DFT results

PBE predicts that cubic Fe8CN (space group Fm-3m) has a lattice constant a of 7.559 Å.